aqueous cleavage of the Ge-Si bond of Ge(OH)2-Si on an edge of a ten-atom cage cut from silicon and capped with H, as on a (100) face, with Si elsewhere (a cluster model of SiGe) by F⁻, with 3 extra explicit water molecules and 1 M etchant, via an associative route; ωB97M-V/SMD//B3LYP-D4 (remark: this method missed its lab check; no saddle was found, so a constrained structure stands in for it); electronic energy change from the isolated reactants to transition state 2 (Ge-Si bond dissociation) 30.8 kJ/mol